Crystal; System; Functional; Remark; Result
trivalent Si center back-bonded to two Si atoms and one O atom near the Si(001)/HfSiO4 interface; 0.6 Å into the Si from interface 2, the lower (001) face of Si against HfSiO4, total charge 0, reaction: Si-H + H′2 → Si-H′ + HH′; hybrid DFT (HSE06); "one path at one site in one model; this method missed its lab check"; "activation barrier in the forward direction 2.02 eV; activation energy of the reverse reaction 2.03 eV; reaction energy -0.01 eV"
an O vacancy near the interface of SiO2 on Si0.5Ge0.5(001) strained to Si; 0.9 Å into the Si0.5Ge0.5 from interface 1, total charge 0, reaction: Si-Si + HF → Si-F + H-Si; HISS; "one path at one site in one model; the reactants have a lower arrangement; not checked against measurements"; "activation barrier in the forward direction 0.86 eV; reaction energy -1.83 eV"
normal Si-O bond near the interface of a-SiO2 on beta-Ga2O3(-201); 1.7 Å into the amorphous SiO2 from interface 1, total charge 0, reaction: Si-O + H2 → Si-H + H-O; r²SCAN+rVV10; "one path at one site in one model; the bonds that change differ from those named; an end point may not be fully relaxed; more than one step, with one saddle converged; the reactants have a lower arrangement; not checked against measurements"; activation barrier in the forward direction 1.20 eV
pristine Si-N bond near the interface of nitrided SiO2 on the Si(001) substrate; 1.5 Å into the amorphous SiO2 from interface 1, total charge 0, reaction: Si-N + NH3 → Si-NH2 + H-N; RPBE; "one path at one site in one model; the bonds that change differ from those named; not checked against measurements"; "activation barrier in the forward direction 0.75 eV; activation energy of the reverse reaction 0.30 eV; reaction energy 0.45 eV"
single oxygen vacancy near the interface between (100)-oriented orthorhombic HfO2 and the amorphous SiO2 beneath it; 5.0 Å into the amorphous SiO2 from interface 1, total charge 0, reaction: Si-Si + a free H atom → Si• + H-Si, or a bridge of H; RPBE; "one path at one site in one model; an end point may not be fully relaxed; may include a change elsewhere in the stack; the start is hardly a minimum; not checked against measurements"; "activation barrier in the forward direction 0.04 eV; reaction energy -1.37 eV"
As DB (AsGaIn back-bonded) near Al2O3/In0.5Ga0.5As(001) with As termination; 1.4 Å into the In0.5Ga0.5As from interface 2, the lower As-terminated (001) face of In0.5Ga0.5As against Al2O3, total charge 0, reaction: among the atoms of As-H + HF, a step that breaks As-H, As-H and Al-F and forms As-F and H-H; DFT (r2SCAN); "one path at one site in one model; a more direct path may be much lower; more than one step, with one saddle converged; not checked against measurements"; activation barrier in the forward direction 2.18 eV
an O vacancy near the interface of amorphous Al2O3 on amorphous SiO2; 0.9 Å into the amorphous SiO2 from interface 1, total charge 0, reaction: Si-Si + a free H atom → Si• + H-Si, or a bridge of H; hybrid DFT (HSE06); "one path at one site in one model; the reactants have a lower arrangement; not checked against measurements"; "activation barrier in the forward direction 0.10 eV; reaction energy -0.26 eV"
near-interface C dangling bond backed by three Si, SiO2 on the polar faces of 4H-SiC, model 2; 0.8 Å into the 4H-SiC from interface 2, the C face, (000-1), of 4H-SiC against SiO2, total charge 0, reaction: C• + H2 → C-H + H; hybrid DFT (HSE06); "one path at one site in one model; the start is hardly a minimum; this method missed its lab check"; "activation barrier in the forward direction 0.03 eV; reaction energy -0.25 eV"